With HSE, we obtain for AlB₆N₄P₃ in R3m, no. 160 a calculated widest gap near the Fermi level of 0.614 eV and a calculated gap between filled and empty levels of 0.614 eV.
Calculations on Sb substituting for Te in Mg2TeCl2 in R-3m (14.3% Sb) with mBEEF (remark: doubtful: the moment doesn't fit the electron count, so bands are partly filled on this k-mesh) yield a net spin moment of the cell of 0.554 μB and a largest spin moment on one atom of 0.102 μB.
Calculations on the Hᵢ (q = 0) defect in RbTlS in R3m, no. 160 (36-atom supercell) with EV93 yield a net spin moment of the cell of 1 μB and a largest spin moment on one atom of 0.112 μB.
Calculations on NbMo3Ir6Co6 in Imm2 with r²SCAN yield a density of states within about 0.4 eV of the Fermi level of 0.663 states/eV per atom, a spin polarisation near the Fermi level of -21.95 %, a largest spin moment on one atom of 1.493 μB and an energy of mixing from Mo2Ir3Co3 and Nb2Ir3Co3 in the P-6m2 structure of -2.227 meV/atom.
Calculations on a SrLa₂S₂F₄(100) slab in I4/mmm, no. 139 (8.0 Å slab) with MS0 (remark: doubtful: it includes the strain energy of another functional's geometry) yield a surface energy of 0.7 J/m2.
With vdW-DF3-opt1, we obtain for a Ni₂AuSn(101) slab in I4/mmm, no. 139 (13.2 Å slab) a density of states within about 0.2 eV of the Fermi level of 0.596 states/eV per atom.
With SevenNet-0 (machine-learned potential), we obtain for the Ni_Ir (q = 0) defect (next to 12 Ir) in Ir₃Ni in P6̄m2, no. 187 (Ir-rich limit, 36-atom supercell) a defect formation energy of -0.1 eV.
Calculations on a HgZn₃S₃Se(112̄0) slab in R3m, no. 160 (5.9 Å slab) with HSE yield a calculated smallest direct gap of 2.727 eV.